Calculated properties

We ran detailed balance with unit sticking on r2SCAN+rVV10//rev-vdW-DF2 on adsorbed Mo(C6H6)2 on Mo(110) (remark: the same calculation in rev-vdW-DF2 missed its lab check on binding energies) and found that its desorption rate constant at 200 °C, log10(k/s⁻¹) is -8.3, its desorption rate constant at 300 °C, log10(k/s⁻¹) is -4.1 and its desorption rate constant at 400 °C, log10(k/s⁻¹) is -1.1.